{"compound": "B2 BePd", "space_group": "Pm-3m", "method": "r2SCAN", "D_calc [g/cc]": 8.62, "ΔE vs. competing phases [meV per atom]": -42, "cohesive energy E_c [eV/atom]": 4.53, "DOS at the Fermi level [per eV per atom]": 0.46, "observed": "density 8.54 g/cm³ (X-ray density)"}
{"compound": "LaPSeS3", "space_group": "I41cd", "method": "r2SCAN+rVV10", "D_calc [g/cc]": 3.76, "ΔE vs. competing phases [meV per atom]": -2, "cohesive energy E_c [eV/atom]": 4.56}
{"compound": "Cu3Na3As2", "space_group": "R-3m", "method": "r2SCAN+rVV10", "D_calc [g/cc]": 4.48, "ΔE vs. competing phases [meV per atom]": -3, "cohesive energy E_c [eV/atom]": 3.10}
{"compound": "SbTe2", "space_group": "P-3m1", "method": "vdW-DF3-opt2", "D_calc [g/cc]": 6.59, "ΔE vs. competing phases [meV per atom]": 57, "DOS at the Fermi level [per eV per atom]": 0.71}
{"compound": "CaAuI", "space_group": "P4/nmm", "method": "optB86b-vdW", "D_calc [g/cc]": 7.25, "DOS at the Fermi level [per eV per atom]": 0.10}
{"compound": "ZrNaSe2", "space_group": "R-3m", "method": "r2SCAN", "D_calc [g/cc]": 5.01, "ΔE vs. competing phases [meV per atom]": 14, "cohesive energy E_c [eV/atom]": 4.49, "DOS at the Fermi level [per eV per atom]": 0.43}
{"compound": "Th2CN", "space_group": "R-3m", "method": "r2SCAN", "D_calc [g/cc]": 11.05, "ΔE vs. competing phases [meV per atom]": -3, "cohesive energy E_c [eV/atom]": 7.17, "DOS at the Fermi level [per eV per atom]": 0.31}
{"compound": "NaTiO4B", "space_group": "Pnma", "method": "r2SCAN", "D_calc [g/cc]": 3.12, "cohesive energy E_c [eV/atom]": 6.06}